Computed values

V2B3 (Cmcm) (+2% biaxial strain in the (001) plane) was studied in DFT (PBEsol), where its density of states within about 0.2 eV of the Fermi level equals 0.405 states/eV per atom, its energy relative to the unstrained cell equals 13.48 meV/atom and its mean in-plane stress, positive in tension equals 12.71 GPa.

Cd3 Hg1 Mg2 S6 (#156) was studied in DFT (r2SCAN), where its formation energy equals -1.00 eV per atom.

Ba1 Cl5 F1 Si1 (#107) was studied in PET-MAD-S 1.6+D3(BJ) (machine-learned potential), where its highest zone-centre vibration of the computed cell equals 668.6 cm⁻¹.

Bi2 Sn1 Sr2 (#36) was studied in hybrid DFT (HSE06), where its computed smallest direct gap equals 0.515 eV.

O2 Zr1 (#137) ((100) biaxial strain, ε = -1%) was studied in hybrid DFT (HSE06), where its computed smallest direct gap equals 5.767 eV. Measurements on O2 Zr1 (tetragonal, P42/nmc) find a smallest direct gap of 5.87 eV (film, nanostructure, 5 nm layers in Al2O3 nanolaminate, Al2O3 absorption subtracted, optical transmission and reflection).

Within AM05+U+SOC, C2 N2 Ni1 S1 Se1 (#8) (remark: doubtful) is found to have a mean electron effective mass of 1.58 electron masses.

Within DFT (r2SCAN), Bi1 F6 In1 V1 (#143) is found to have a net magnetic moment of 0.33 μB per atom.

Within DFT (r2SCAN), Br5 Cd1 Cl1 Rb1 Y1 (#1) (+1% uniaxial strain parallel to [001]) is found to have an energy relative to the unstrained cell of 0.076 meV/atom and a uniaxial stress, positive in tension of 0.067 GPa.

As3 Ge2 P1 Pb2 (#5) (with the lattice vectors of Cd2Ge2PAs3) was studied in DFT (r2SCAN) (remark: without LO-TO splitting), where its highest zone-center phonon frequency equals 393 cm⁻¹.

Au2 Ba1 Mg2 (#139) was studied in hybrid DFT (HSE06), where its volume equals 25.6 Å³ per atom.

Pt1 Se2 (#227) (with the lattice vectors of PtS2) was studied in DFT (r2SCAN), where its computed smallest direct gap equals 0.725 eV.

Within HSE06+D3(BJ), H3 Nb2 Ta1 Te6 (#8) is found to have a lowest optical phonon at the zone centre (negative if imaginary) of 111.6 cm⁻¹.

CuF3 (R-3c) (-2.4% biaxial strain in the (10-10) plane) was studied in DFT (PBEsol), where its volume equals 11.6 Å³ per atom.

Within MACE-MPA-0 (machine-learned potential), Ni1 Ti2 W1 (#225) (+1.5% uniaxial strain parallel to [001]) is found to have a volume of 14.8 Å³ per atom.

PbB2Se4 (I422) was studied in DFT (r2SCAN) (remark: without LO-TO splitting), where its highest zone-center phonon frequency equals 707 cm⁻¹.

wurtzite BeO (+2.4% uniaxial strain parallel to [1-100]) was studied in Tersoff (force field), where its energy relative to the unstrained cell equals 5.716 meV/atom and its uniaxial stress, positive in tension equals 10.25 GPa.